Calculated properties

r²SCAN gives hcp Ru (10-12)[1-210] symmetric tilt grain boundary containing Mo (preferred segregation site, areal solute density 1/0.69 nm⁻²) a shortest Mo-Ru distance from the solute of 2.59 angstrom, a Mo solute charge from Bader analysis of 0.84 e and a V_Voronoi of the Mo solute of 14.9 Å3.